At the LDA (VWN) level, LuNaSe2 (R-3m, No. 166) shows a calculated band-gap energy of 1.67 eV.
According to HISS, AlTa5 (C2/m, No. 12) (at 3 GPa) has a calculated band-gap energy of 0.00 eV.
At the DFT-HSE06 level, ZnBe2Mg2Te5 (R3m, No. 160) (at 2 GPa) shows a calculated band-gap energy of 0.00 eV.
According to DFT-r2SCAN, GeSi13 (Cm) (at 1.5 GPa) has a calculated band-gap energy of 0.74 eV.
At the PBEsol+DMFT level, VMn2Ge (P4/mmm) (on the lattice of VMn2Si) shows a calculated band-gap energy of 0.00 eV.
According to HISS+SOC, PdNi2InSb (P3m1) has a calculated band-gap energy of 0.00 eV.
According to HSE06@PBE, Ga7InSe7S (P3m1, No. 156) (+3% biaxial strain in the (0001) plane) has a calculated band-gap energy of 0.87 eV.
At the N12 level, Al7PSb6 (I-4m2, No. 119) (+0.5% uniaxial strain along [100]) shows a calculated band-gap energy of 0.85 eV.
According to DFT-HSE06, PdRbCsC2 (P3m1, No. 156) has a calculated band-gap energy of 2.55 eV.
According to HSE12, NbW3Se7Te (P3m1) has a calculated band-gap energy of 0.00 eV.
At the PBEsol+DMFT level, SnCu2O4 (C2/m, No. 12) shows a calculated band-gap energy of 2.63 eV.
At the DFT-r2SCAN level, V2HfTe4 (C2/m, No. 12) (remark: not the ground state) shows a calculated band-gap energy of 0.00 eV.
At the optB86b-vdW level, RhAgTl2Cl6 (Fm-3m, No. 225) shows a calculated band-gap energy of 0.58 eV.
According to HSE06+D3, C4H5ClN2O4 (P2_1/c, No. 14) (at 4.5 GPa) has a calculated band-gap energy of 4.84 eV.
According to MGGAC, AlFe2Ta (P4/mmm, No. 123) (on the lattice of VFe2Al) has a calculated band-gap energy of 0.00 eV.
According to rVV10, Ge2H12B2N2 (P21/c) (at 1 GPa) has a calculated band-gap energy of 3.39 eV.